| compound | symmetry | case | method | remark | result | measured |
|---|---|---|---|---|---|---|
| HfSiO4 | R-3m | -1.5% biaxial strain in the (0001) plane | DFT (PBE) | doubtful | hole effective mass (harmonic mean over directions) 2.005 m_e | - |
| zinc-blende CdSe | F-43m | - | DFT (PBE) | - | hole effective mass (harmonic mean over directions) 0.141 m_e | CdSe (P63mc): hole mass = 0.6 m_e (density-of-states) |
| ZrSn3O8 | P2 | - | DFT (PBE) | - | hole effective mass (harmonic mean over directions) 2.898 m_e | - |
| half-Heusler TiNiSi | - | - | r2SCAN meta-GGA | - | hole effective mass (harmonic mean over directions) 1.023 m_e; shear modulus (VRH average) 105.0 GPa; modulus of elasticity (Hill average) 261.3 GPa; elastic tensor component C11 295.0 GPa; elastic tensor component C12 108.6 GPa | - |
| ordered GaSe0.5S0.5 | - | 2D sheet, +3% biaxial strain in its plane | r2SCAN meta-GGA | doubtful | hole effective mass (harmonic mean over directions) 2.265 m_e | - |
| chalcopyrite AgAlTe2 | - | +1.5% biaxial strain in the (001) plane | DFT-LDA | - | hole effective mass (harmonic mean over directions) 0.205 m_e | - |
| Au2ZnO4 | I41/amd | - | revPBE+D3(BJ) | - | hole effective mass (harmonic mean over directions) 1.236 m_e | - |
| GeBiSb3S7 | P3m1 | - | DFT-LDA | - | hole effective mass (harmonic mean over directions) 0.363 m_e | - |
| PbSnSSe | Amm2 | -1% uniaxial strain along [100] | r2SCAN+rVV10 | - | hole effective mass (harmonic mean over directions) 0.166 m_e; strain energy E_s 0.505 meV per atom; σ (uniaxial, tension positive) -0.597 GPa | - |
| B1 SrS | - | at 6 GPa | DFT (PBEsol) | - | hole effective mass (harmonic mean over directions) 0.470 m_e | - |
| Ba2Bi2O2Se3 | C2/m | -1.5% uniaxial strain along [010] | DFT (PBE) | - | hole effective mass (harmonic mean over directions) 0.519 m_e | - |
| Ge2OF2 | C2/m | - | rev-vdW-DF2 | - | hole effective mass (harmonic mean over directions) 0.893 m_e | - |